DFT results

trigonal Ca3Ni2Cu2As4 (P-3m1) by r2SCAN → average QTAIM atomic volume of Ca 13.6 Å^3, average QTAIM atomic volume of Ni 15.0 Å^3, average QTAIM atomic volume of Cu 16.8 Å^3, average QTAIM atomic volume of As 26.2 Å^3
Ca6NpO8 (Fm-3m) by r2SCAN+U → average QTAIM atomic volume of Ca 12.1 Å^3, average QTAIM atomic volume of Np 15.7 Å^3, average QTAIM atomic volume of O 17.2 Å^3
K2USe3 (C2/m) by r2SCAN+rVV10 → average QTAIM atomic volume of K 21.5 Å^3, average QTAIM atomic volume of U 21.4 Å^3, average QTAIM atomic volume of Se 39.6 Å^3
MnInCl2F (P4/mmm) by r2SCAN+U → average QTAIM atomic volume of Mn 10.8 Å^3, average QTAIM atomic volume of In 27.9 Å^3, average QTAIM atomic volume of Cl 27.6 Å^3, average QTAIM atomic volume of F 15.3 Å^3
monoclinic Ba3ZnSi2 (P2_1/c) by r2SCAN → average QTAIM atomic volume of Ba 34.1 Å^3, average QTAIM atomic volume of Zn 30.7 Å^3, average QTAIM atomic volume of Si 46.5 Å^3
tetragonal LiFeAlF6 (P4_2nm) by r2SCAN+U → average QTAIM atomic volume of Li 3.0 Å^3, average QTAIM atomic volume of Fe 9.6 Å^3, average QTAIM atomic volume of Al 3.0 Å^3, average QTAIM atomic volume of F 13.1 Å^3
Sc2RuRh (P4/mmm) by r2SCAN → average QTAIM atomic volume of Sc 10.0 Å^3, average QTAIM atomic volume of Ru 22.6 Å^3, average QTAIM atomic volume of Rh 22.8 Å^3
hexagonal YPtAs (P6_3/mmc) by r2SCAN → average QTAIM atomic volume of Y 14.8 Å^3, average QTAIM atomic volume of Pt 24.3 Å^3, average QTAIM atomic volume of As 21.5 Å^3
trigonal RbAg2FeV2O8 (P-3) by r2SCAN+U → average QTAIM atomic volume of Rb 23.0 Å^3, average QTAIM atomic volume of Ag 18.8 Å^3, average QTAIM atomic volume of Fe 7.5 Å^3, average QTAIM atomic volume of V 7.3 Å^3, average QTAIM atomic volume of O 13.7 Å^3
tetragonal SrCu2Ga2 (I4/mmm) by r2SCAN → average QTAIM atomic volume of Sr 18.4 Å^3, average QTAIM atomic volume of Cu 18.9 Å^3, average QTAIM atomic volume of Ga 18.9 Å^3
rhombohedral Li4Ho3YS8 (R-3m) by r2SCAN → average QTAIM atomic volume of Li 3.9 Å^3, average QTAIM atomic volume of Ho 14.8 Å^3, average QTAIM atomic volume of Y 14.0 Å^3, average QTAIM atomic volume of S 31.1 Å^3
monoclinic Na3Sc2PuSe6 (C2/m) by r2SCAN → average QTAIM atomic volume of Na 9.6 Å^3, average QTAIM atomic volume of Sc 11.0 Å^3, average QTAIM atomic volume of Pu 21.1 Å^3, average QTAIM atomic volume of Se 36.7 Å^3
Fe3Co4Al (P4/mmm) by r2SCAN → average QTAIM atomic volume of Fe 10.9 Å^3, average QTAIM atomic volume of Co 13.3 Å^3, average QTAIM atomic volume of Al 5.7 Å^3
La3Cu2AmO8 (P4mm) by r2SCAN+U → average QTAIM atomic volume of La 17.7 Å^3, average QTAIM atomic volume of Cu 12.4 Å^3, average QTAIM atomic volume of Am 16.4 Å^3, average QTAIM atomic volume of O 12.7 Å^3
orthorhombic CrFeB3 (Cmcm) by r2SCAN → average QTAIM atomic volume of Cr 8.1 Å^3, average QTAIM atomic volume of Fe 9.0 Å^3, average QTAIM atomic volume of B 7.4 Å^3
cubic UOs3 (Pm-3m) by r2SCAN → average QTAIM atomic volume of U 15.6 Å^3, average QTAIM atomic volume of Os 16.2 Å^3